Computed values

At the DFT-r2SCAN level, monoclinic LaY3Hf2Zr2O14 (space group C2/m) shows a calculated density of 6.615 g/cm3, a mean nearest-neighbour distance of 2.125 angstrom, a unit-cell edge length a of 12.91 angstrom, a b lattice parameter of 7.457 angstrom, a lattice constant c of 7.463 angstrom and a ∠(a, c) of the conventional cell of 125.2 deg.
According to DFT-HSE06, cubic HfZr3Mn4Rh4Ge4 (space group P-43m) has a calculated density of 9.811 g/cm3, a mean nearest-neighbour distance of 2.660 angstrom, a unit-cell edge length a of 6.150 angstrom, an average distance d_avg from Zr to the 8 nearest atoms of 2.665 angstrom and an average distance d_avg from Hf to the 8 nearest atoms of 2.657 angstrom.
At the DFT-r2SCAN level, BaAg2GeSeS3 (space group Cm) shows a calculated density of 5.098 g/cm3, a mean nearest-neighbour distance of 2.455 angstrom, a unit-cell edge length a of 8.211 angstrom, a b lattice parameter of 9.700 angstrom, a lattice constant c of 6.371 angstrom and a ∠(a, c) of the conventional cell of 129.5 deg.
According to DFT-r2SCAN, monoclinic Cd2Ga8Sb8TeS (space group Pm) has a calculated density of 5.479 g/cm3, a mean nearest-neighbour distance of 2.612 angstrom, a unit-cell edge length a of 7.504 angstrom, a b lattice parameter of 4.355 angstrom, a lattice constant c of 17.94 angstrom and a ∠(a, c) of the conventional cell of 97.86 deg.
According to DFT-r2SCAN, WAu4 (space group I4/m) has a calculated density of 18.94 g/cm3, a mean nearest-neighbour distance of 2.831 angstrom, a unit-cell edge length a of 6.386 angstrom, a lattice constant c of 4.178 angstrom and an average distance d_avg from Au to the 12 nearest atoms of 2.894 angstrom.
At the DFT-r2SCAN level, monoclinic CdNb2O6 (space group C2/m) shows a calculated density of 5.427 g/cm3, a mean nearest-neighbour distance of 1.905 angstrom, a unit-cell edge length a of 9.996 angstrom, a b lattice parameter of 3.787 angstrom, a lattice constant c of 7.059 angstrom and a ∠(a, c) of the conventional cell of 115.5 deg. Experimentally, CdNb2O6 (Pbcn) has a density of 5.93 g/cm³ (single crystal, 290 K).
According to DFT-r2SCAN, orthorhombic ZrTiVN4 (space group Cmc21) has a calculated density of 5.796 g/cm3, a mean nearest-neighbour distance of 1.981 angstrom, a unit-cell edge length a of 2.949 angstrom, a b lattice parameter of 9.636 angstrom, a lattice constant c of 9.923 angstrom and an average distance d_avg from Ti to the 6 nearest atoms of 2.062 angstrom.
According to DFT-r2SCAN, tetragonal ordered Ta2.5Nb0.5Si2 (space group P4/m) has a calculated density of 11.74 g/cm3, a mean nearest-neighbour distance of 2.532 angstrom, a unit-cell edge length a of 6.691 angstrom, a lattice constant c of 3.505 angstrom, an average distance d_avg from Nb to the 4 nearest atoms of 2.627 angstrom and an average distance d_avg from Ta to the 4 nearest atoms of 2.632 angstrom.
According to DFT-r2SCAN, orthorhombic MnAl5Cd (space group Ama2) has a calculated density of 4.500 g/cm3, a mean nearest-neighbour distance of 2.514 angstrom, a unit-cell edge length a of 8.611 angstrom, a b lattice parameter of 6.692 angstrom, a lattice constant c of 7.743 angstrom and an average distance d_avg from Al to the 11 nearest atoms of 2.816 angstrom.
At the DFT-r2SCAN level, tetragonal V2Pd5Au (space group I4/mmm) (remark: not the ground state) shows a calculated density of 11.51 g/cm3, a mean nearest-neighbour distance of 2.760 angstrom, a unit-cell edge length a of 5.565 angstrom, a lattice constant c of 7.741 angstrom, an average distance d_avg from Pd to the 12 nearest atoms of 2.767 angstrom and an average distance d_avg from Au to the 12 nearest atoms of 2.767 angstrom.
At the DFT-r2SCAN level, tetragonal Zr5S4 (space group I4/m) shows a calculated density of 5.244 g/cm3, a mean nearest-neighbour distance of 2.652 angstrom, a unit-cell edge length a of 10.20 angstrom, a lattice constant c of 3.558 angstrom and an average distance d_avg from S to the 6 nearest atoms of 2.678 angstrom.
At the DFT-HSE06 level, Cd4Te3Se (space group Cm) shows a calculated density of 5.614 g/cm3, a mean nearest-neighbour distance of 2.756 angstrom, a unit-cell edge length a of 16.91 angstrom, a b lattice parameter of 4.567 angstrom, a lattice constant c of 7.900 angstrom and a ∠(a, c) of the conventional cell of 117.9 deg.